[DFT (PBEsol)] rhombohedral Zr₃CN (R3c), neutral V(N) center, 30-atom cell: density of states within about 0.4 eV of the Fermi level = 0.617 states/eV per atom